Q: What does r²SCAN give for VPt4 (I4/m)?
A: The plasma energy is 3.21 eV, the rms Fermi velocity ⟨v_F²⟩^(1/2) is 2.32 ×10⁵ m/s, the resistivity–mean free path product (ρλ) is 12.1 ×10⁻¹⁶ Ω m², the smallest intraband plasma frequency is 3.19 eV, the maximum plasma frequency is 3.25 eV and the ρλ product along the best axis is 12.1 ×10⁻¹⁶ Ω m².